DFT results

Task: estimate the DFT-r2SCAN result for PtSnSe [P213].
Answer: volume 21 Å³ per atom

Task: estimate the r2SCAN with the coupling to phonons result for Ni3Sn7 [Im-3m, No. 229].
Answer: Sommerfeld coefficient γ in r2SCAN 23.89 mJ/(mol K²)

Q: What does r2SCAN with independent particles and HSE06's gap, where absorption reaches 1 per μm give for AlInO3 [P6_3/mmc, No. 194] (remark: by direct transitions alone, 0.34 eV above the indirect gap)?
A: The photon energy at which absorption reaches 1 per μm is 4.45 eV.

Task: estimate the DFT-r2SCAN result for Ga11S16 [P-4m2].
Answer: least plasma energy over polarisations 2.19 eV, ratio of the second-greatest to the greatest of the three principal plasma energies 1, share of sunlight that a flat surface absorbs 76 %, transmittance of daylight through a film 10 nm thick 84 %, plasmonic quality −ε1/ε2 at 633 nm 0.00 and reflectance at 633 nm 20 %

Q: What does DFT-r2SCAN give for B4HfHo [P6/mmm, No. 191]?
A: The bulk modulus is 212 GPa.

Q: What does DFT-r2SCAN give for Mg3Al14O24 [Cm]?
A: The energy of formation is -3.3 eV per atom.

Q: What does DFT-r2SCAN give for CdMg5O6 [P-3m1, No. 164]?
A: The net moment is 0.0 μB per atom.

Task: estimate the DFT-HSE06 result for chalcopyrite As2MgSn.
Answer: computed least direct gap 1.24 eV